monoclinic yttrium rhodium tin silicide Y2RhSnSi [C2/m] by DFT-r2SCAN => ħω_p (intraband, unscreened) 2.37 eV, smallest eigenvalue of the unscreened plasma frequency tensor 1.79 eV, energy of the lowest plasmon mode 15.37 eV, solar absorptance at zero transmittance 52 %, fraction of daylight transmitted by a 10-nm-thick film 29 %, width of the energy range where the principal components of Re ε differ in sign 0.00 eV
monoclinic rubidium calcium copper hydride RbCaCuH4 [P2_1/m] by DFT-HSE06 => computed energy gap 3.7 eV
monoclinic B2F8Ge [C2] by DFT-HSE06 => computed lowest direct bandgap 7.34 eV, computed E_gap with SO coupling 7.28 eV
hexagonal Ce3NiPt2In3 intermetallic [P-62m] by DFT-r2SCAN => ρλ along the worst axis 28.8 ×10⁻¹⁶ Ω m², current spin polarization -48 %